crystal  system  functional  remark  height relative to the topmost heavy atom of the surface before adsorption [Å]
bare monoclinic HfO2(-111)  F atom (bonded to Si, and to Hf of the surface; F-Si 1.80 Å, F-surface Hf 2.19 Å) of intact adsorbed SiF4, coverage 0.76 per nm²  r2SCAN+rVV10  at best metastable, as a reacted form is lower  1.2